Computed values

r2SCAN meta-GGA predicts that Al on Ge's site next to interstitial H in diamond-cubic Ge (space group Fd-3m) (at the measured lattice, charge 0) (remark: such values missed their lab check; one k-point can split like atoms by about 0.3 eV) has a Ge 2p initial-state CLS (binding-energy scale, perfect-crystal reference) of one atom at a distance of 4.3 Å from the defect centre of -0.08 eV, a germanium 2p initial-state core-level shift (CLS) in binding energy with respect to the pristine crystal, for the one atom with the lower value among 2 inequivalent types 4.4 Å from the center of the defect of -0.05 eV, a Ge 2p BE(defective) − BE(pristine), initial state only, 2-atom mean for the higher-valued of 2 kinds of site at 4.4 Å from the defect centre of 0.05 eV, a Ge 2p initial-state CLS (binding-energy scale, perfect-crystal reference) of one atom at a distance of 4.5 Å from the defect centre of -0.05 eV and a Ge 2p initial-state CLS (binding-energy scale, perfect-crystal reference) of one atom at a distance of 5.8 Å from the defect centre of 0.06 eV.